DFT results

Q: What does r2SCAN with HSE06 band edges give for oxygen-site sulfur in monoclinic CaP2O6 [Cc, No. 9] (4a site at (0.32, 0.4, 0.37)) (remark: further charges may be stable)?
A: The zero phonon line (electron capture at charge +1) is 6.21 eV, the relaxation energy (electron capture at charge +1) is 1.19 eV, the mean phonon energy (electron capture at charge +1) is 82 meV, the classical barrier to nonradiative capture (electron capture at charge +1) is 5.30 eV, the emission peak if radiative (electron capture at charge +1) is 5.02 eV and the emission width at 300 K (electron capture at charge +1) is 0.77 eV.

Task: estimate the r2SCAN+rVV10 with HSE06 band edges result for an arsenic vacancy defect in monoclinic InGa2As3 [Cc, No. 9] (4a site at (0.36, 0.41, 0.11)).
Answer: zero phonon line (hole capture at charge 0) 0.51 eV, relaxation energy (hole capture at charge 0) 0.40 eV, mean phonon energy (hole capture at charge 0) 11 meV, lower bound on the Huang Rhys factor (hole capture at charge 0) 37.0 and classical barrier to nonradiative capture (hole capture at charge 0) 0.01 eV